DFT results

* La1 Rh2 Si1 in Cmcm, no. 63: r2SCAN meta-GGA theoretical density 8.22 g cm⁻³, decomposition energy (negative if stable) -30 meV per atom, cohesion energy 5.94 eV atom⁻¹, density of states at the Fermi level 0.40 per eV per atom
* orthorhombic BaCu2S2: r2SCAN meta-GGA theoretical density 5.67 g cm⁻³, decomposition energy (negative if stable) 3 meV per atom, cohesion energy 4.26 eV atom⁻¹
* Ge4 Mg2 P9 Zn3 in C2, no. 5: r2SCAN meta-GGA theoretical density 3.61 g cm⁻³, decomposition energy (negative if stable) 68 meV per atom, cohesion energy 3.29 eV atom⁻¹, density of states at the Fermi level 0.22 per eV per atom
* LiAl7 in Fm-3m: r2SCAN meta-GGA theoretical density 2.54 g cm⁻³, decomposition energy (negative if stable) 14 meV per atom, cohesion energy 3.37 eV atom⁻¹, density of states at the Fermi level 0.35 per eV per atom
* Ba1 Pb1 Sr1 in Pmc2_1, no. 26: r²SCAN+rVV10 theoretical density 5.83 g cm⁻³, cohesion energy 3.15 eV atom⁻¹
* Ba2 O6 Sr1 W1 in R-3, no. 148: r²SCAN+rVV10 theoretical density 6.81 g cm⁻³, decomposition energy (negative if stable) -33 meV per atom, cohesion energy 6.24 eV atom⁻¹
* Hf1 Re1 Si1 in P-62m, no. 189: r²SCAN+rVV10 theoretical density 13.99 g cm⁻³, decomposition energy (negative if stable) -229 meV per atom, cohesion energy 7.35 eV atom⁻¹, density of states at the Fermi level 0.22 per eV per atom
* N1 Ni3 Pb1 in Pm-3m, no. 221: r2SCAN meta-GGA theoretical density 10.94 g cm⁻³, cohesion energy 4.19 eV atom⁻¹, density of states at the Fermi level 0.918 per eV per atom
* Ac1 Br1 Se1 in P2_1/c, no. 14: r2SCAN meta-GGA theoretical density 5.86 g cm⁻³, decomposition energy (negative if stable) 6 meV per atom, cohesion energy 4.84 eV atom⁻¹
* Mg1 Si1 Sr2 in P4/nmm, no. 129: r2SCAN meta-GGA theoretical density 2.83 g cm⁻³, decomposition energy (negative if stable) 45 meV per atom, cohesion energy 2.83 eV atom⁻¹, density of states at the Fermi level 0.44 per eV per atom
* Cl6 Hg1 Pd1 in R-3, no. 148: r²SCAN+rVV10 theoretical density 4.75 g cm⁻³, decomposition energy (negative if stable) -9 meV per atom, cohesion energy 2.28 eV atom⁻¹
* B4 Ti3 Zn1 in P-6m2, no. 187: r2SCAN meta-GGA theoretical density 4.91 g cm⁻³, decomposition energy (negative if stable) 66 meV per atom, cohesion energy 5.88 eV atom⁻¹, density of states at the Fermi level 0.29 per eV per atom